Calculated properties

[r2SCAN on HSE06 geometries] rutile SnO₂ (P4₂/mnm), Ta_Sn–Zn_Sn complex, charge 0, spin 1/2, about Cs symmetry, nucleus: O with 2 Sn at 2.14 to 2.17 Å and 1 Zn at 2.27 Å, with the most spin (remark: in a test radical the isotropic part was over 25% off the all-electron value): isotropic ¹⁷O hyperfine constant A_iso = -94.4 MHz, axial component of the ¹⁷O hyperfine tensor, (A∥ − A_iso)/2 = -117 MHz
[HSE06] zircon-type HfSiO₄, N_O–P_Si complex, charge -1, spin 1/2, about C1 symmetry, nucleus: O with 1 P at 1.55 Å and 2 Hf at 2.24 Å, 2.24 Å from the atom with the most spin (remark: this charge is never the stable one): isotropic ¹⁷O hyperfine constant A_iso = 8.00 MHz, axial component of the ¹⁷O hyperfine tensor, (A∥ − A_iso)/2 = -1.07 MHz, ¹⁷O C_Q = -5.28 MHz, electric field gradient asymmetry parameter = 0.48, Voronoi atomic spin population ρ = 0.045 electrons, s contribution to the site's PAW-sphere spin magnetisation = -0.001 electrons
[r2SCAN on HSE06 geometries] monoclinic ZrO2 (P21/c), Al on Zr's site next to Hf on Zr's site, charge 0, spin 1/2, about C1 symmetry, nucleus: O with 1 Al at 1.85 Å and 2 Zr at 2.04 to 2.16 Å, 2.68 Å from the atom with the most spin (remark: a lower, rearranged state exists; in a test radical the isotropic part was over 25% off the all-electron value): isotropic ¹⁷O hyperfine constant A_iso = -8.90 MHz, axial component of the ¹⁷O hyperfine tensor, (A∥ − A_iso)/2 = -8.14 MHz
[DD-PBE0 on HSE06 geometries] zircon (ZrSiO₄), La_Zr–La_Zr complex, charge -1, spin 1/2, about Cs symmetry, nucleus: O with 1 Si at 1.60 Å, 1 Zr at 2.14 Å and 1 La at 2.53 Å, 2.44 Å from the atom with the most spin: isotropic ¹⁷O hyperfine constant A_iso = -13.2 MHz, axial component of the ¹⁷O hyperfine tensor, (A∥ − A_iso)/2 = -32.3 MHz, ¹⁷O C_Q = 4.05 MHz, Voronoi atomic spin population ρ = 0.189 electrons
[r2SCAN on HSE06 geometries] sapphire (Al₂O₃), Zn_Al–Va_O complex, charge +2, spin 1/2, about C1 symmetry, nucleus: O with 3 Al at 1.87 to 2.02 Å and 1 Zn at 2.00 Å, with the most spin (remark: in a test radical the isotropic part was over 25% off the all-electron value): isotropic ¹⁷O hyperfine constant A_iso = -33.0 MHz, axial component of the ¹⁷O hyperfine tensor, (A∥ − A_iso)/2 = -29.0 MHz
[HSE06] monoclinic HfO₂, Mg_Hf–Sn_Hf complex, charge -1, spin 1/2, about C1 symmetry, nucleus: O with 2 Hf at 1.97 to 2.06 Å and 1 Mg at 2.01 Å, 2.77 Å from the atom with the most spin (remark: this charge is never the stable one): isotropic ¹⁷O hyperfine constant A_iso = -4.15 MHz, axial component of the ¹⁷O hyperfine tensor, (A∥ − A_iso)/2 = -3.40 MHz, ¹⁷O C_Q = 0.79 MHz, electric field gradient asymmetry parameter = 0.53, Voronoi atomic spin population ρ = 0.018 electrons, s contribution to the site's PAW-sphere spin magnetisation = 0.001 electrons
[DD-PBE0 on HSE06 geometries] MgO (Fm-3m), Ti on Mg's site next to interstitial H, charge 0, spin 1/2, about Cs symmetry, nucleus: O with 1 H at 2.01 Å, 5 Mg at 2.01 to 2.26 Å and 1 Ti at 2.15 Å, 2.15 Å from the atom with the most spin, mean of 2 alike: isotropic ¹⁷O hyperfine constant A_iso = 4.79 MHz, axial component of the ¹⁷O hyperfine tensor, (A∥ − A_iso)/2 = -2.84 MHz, ¹⁷O C_Q = 1.75 MHz, Voronoi atomic spin population ρ = 0.011 electrons
[HSE06] ordered Hf₀.₅Zr₀.₅O₂ (Pc), Si_Hf–Va_O complex, polar orthorhombic phase, Hf and Zr in alternate (001) planes, charge -1, spin 1/2, on the O site with 2 Hf and 1 Zr at a mean 2.11 Å, about C1 symmetry, nucleus: O with 2 Zr at 2.05 to 2.13 Å and 1 Hf at 2.09 Å, 3.04 Å from the atom with the most spin: isotropic ¹⁷O hyperfine constant A_iso = -9.43 MHz, axial component of the ¹⁷O hyperfine tensor, (A∥ − A_iso)/2 = -1.18 MHz, ¹⁷O C_Q = 1.58 MHz, electric field gradient asymmetry parameter = 0.72, Voronoi atomic spin population ρ = 0.019 electrons, s contribution to the site's PAW-sphere spin magnetisation = 0.001 electrons
[r2SCAN on HSE06 geometries] cubic Y₂O₃, Al_Y–Hᵢ complex, charge 0, spin 1/2, on the Y site with 6 O at a mean 2.28 Å, about C1 symmetry, nucleus: O with 4 Y at 2.23 to 2.31 Å and 1 H at 2.49 Å, 2.49 Å from the atom with the most spin (remark: this charge is never the stable one; in a test radical the isotropic part was over 25% off the all-electron value): isotropic ¹⁷O hyperfine constant A_iso = -12.1 MHz, axial component of the ¹⁷O hyperfine tensor, (A∥ − A_iso)/2 = -6.30 MHz
[HSE06] diamond (C), O_C–O_C complex, charge +1, spin 1/2, about Cs symmetry, nucleus: O with 2 C at 1.40 Å, part of the defect, 2.03 Å from the atom with the most spin: isotropic ¹⁷O hyperfine constant A_iso = -214 MHz, axial component of the ¹⁷O hyperfine tensor, (A∥ − A_iso)/2 = -15.1 MHz, ¹⁷O C_Q = -12.6 MHz, electric field gradient asymmetry parameter = 0.73, Voronoi atomic spin population ρ = 0.103 electrons, s contribution to the site's PAW-sphere spin magnetisation = 0.022 electrons
[r2SCAN on HSE06 geometries] bixbyite In2O3 (Ia-3), Zr on In's site next to a vacancy of In, charge -1, spin 1/2, on the In site with 6 O at a mean 2.18 Å and the In site with 6 O at a mean 2.19 Å, about C1 symmetry, nucleus: O with 3 In at 2.16 to 2.30 Å, with the most spin (remark: this charge is never the stable one; in a test radical the isotropic part was over 25% off the all-electron value): isotropic ¹⁷O hyperfine constant A_iso = -89.1 MHz, axial component of the ¹⁷O hyperfine tensor, (A∥ − A_iso)/2 = -116 MHz
[DD-PBE0 on HSE06 geometries] InGaZnO4 (P2/m), vanadium (V, which isn't a vacancy) on Ga's site, Ga and Zn ordered in rows, charge 0, spin 1, about Cs symmetry, nucleus: O with 1 Ga at 1.88 Å, 1 V at 1.93 Å and 1 Zn at 2.00 Å, 1.93 Å from the atom with the most spin, mean of 2 alike: isotropic ¹⁷O hyperfine constant A_iso = 3.05 MHz, axial component of the ¹⁷O hyperfine tensor, (A∥ − A_iso)/2 = -2.27 MHz, ¹⁷O C_Q = 4.60 MHz, Voronoi atomic spin population ρ = 0.025 electrons
[DD-PBE0 on HSE06 geometries] quartz (SiO₂) (P3₂21), Hf_Si–Sn_Si complex, charge -1, spin 1/2, about C1 symmetry, nucleus: O with 1 Si at 1.58 Å and 1 Sn at 2.02 Å, 2.02 Å from the atom with the most spin (remark: a lower, rearranged state exists): isotropic ¹⁷O hyperfine constant A_iso = -129 MHz, axial component of the ¹⁷O hyperfine tensor, (A∥ − A_iso)/2 = -25.0 MHz, ¹⁷O C_Q = 4.00 MHz, Voronoi atomic spin population ρ = 0.154 electrons
[HSE06] wurtzite ZnO (P6₃mc), point defect Bi_Zn, charge +2, spin 1/2, about C3v symmetry, nucleus: O with 3 Zn at 2.05 to 2.08 Å and 1 Bi at 2.10 Å, with the most spin, mean of 3 alike: isotropic ¹⁷O hyperfine constant A_iso = -64.0 MHz, axial component of the ¹⁷O hyperfine tensor, (A∥ − A_iso)/2 = -34.2 MHz, ¹⁷O C_Q = -4.36 MHz, electric field gradient asymmetry parameter = 0.09, Voronoi atomic spin population ρ = 0.194 electrons, s contribution to the site's PAW-sphere spin magnetisation = 0.009 electrons
[DD-PBE0 on HSE06 geometries] β-Ga₂O₃, Ca_Ga–Fe_Ga complex, charge -1, spin 5/2, on the Ga site with 6 O at a mean 2.00 Å and the Ga site with 6 O at a mean 2.00 Å, about C1 symmetry, nucleus: O with 2 Ga at 1.83 to 1.97 Å, 1 Fe at 2.07 Å and 1 Ca at 2.31 Å, 2.07 Å from the atom with the most spin: isotropic ¹⁷O hyperfine constant A_iso = -11.4 MHz, axial component of the ¹⁷O hyperfine tensor, (A∥ − A_iso)/2 = -2.38 MHz, ¹⁷O C_Q = 4.24 MHz, Voronoi atomic spin population ρ = 0.085 electrons
[HSE06] hexagonal La₂O₃, Al_La–Va_O complex, charge -1, spin 1/2, on the O site with 4 La at a mean 2.39 Å, about Cs symmetry, nucleus: O with 4 La at 2.33 to 2.43 Å, 2.43 Å from the atom with the most spin, mean of 2 alike: isotropic ¹⁷O hyperfine constant A_iso = -2.37 MHz, axial component of the ¹⁷O hyperfine tensor, (A∥ − A_iso)/2 = -3.91 MHz, ¹⁷O C_Q = 1.02 MHz, electric field gradient asymmetry parameter = 0.71, Voronoi atomic spin population ρ = 0.078 electrons, p-orbital spin population in the atom's PAW sphere = 0.015 electrons
[r2SCAN on HSE06 geometries] rutile GeO₂ (P4₂/mnm), Ga_Ge–Si_Ge complex, charge +1, spin 1, about Cs symmetry, nucleus: O with 3 Ge at 1.89 to 1.90 Å, 2.64 Å from the atom with the most spin, mean of 2 alike (remark: in a test radical the isotropic part was over 25% off the all-electron value): isotropic ¹⁷O hyperfine constant A_iso = -2.79 MHz, axial component of the ¹⁷O hyperfine tensor, (A∥ − A_iso)/2 = -3.92 MHz
[PBEsol on HSE06 geometries] rutile TiO₂ (P4₂/mnm), Al_Ti–Mg_Ti complex, charge 0, spin 1/2, about C1 symmetry, nucleus: O with 1 O at 1.33 Å, 1 Al at 2.04 Å and 1 Ti at 2.23 Å, with the most spin (remark: a lower, rearranged state exists): isotropic ¹⁷O hyperfine constant A_iso = -18.7 MHz, axial component of the ¹⁷O hyperfine tensor, (A∥ − A_iso)/2 = -68.2 MHz, ¹⁷O C_Q = -14.1 MHz, Voronoi atomic spin population ρ = 0.400 electrons
[PBEsol on HSE06 geometries] tetragonal SrTiO₃, point defect W_Ti, charge +1, spin 1/2, about C1 symmetry, nucleus: O with 1 W at 1.94 Å, 1 Ti at 2.03 Å and 2 Sr at 2.73 to 2.77 Å, 1.94 Å from the atom with the most spin (remark: some of the distortion may be the host's own): isotropic ¹⁷O hyperfine constant A_iso = 1.39 MHz, axial component of the ¹⁷O hyperfine tensor, (A∥ − A_iso)/2 = -2.70 MHz, ¹⁷O C_Q = -1.11 MHz, Voronoi atomic spin population ρ = 0.025 electrons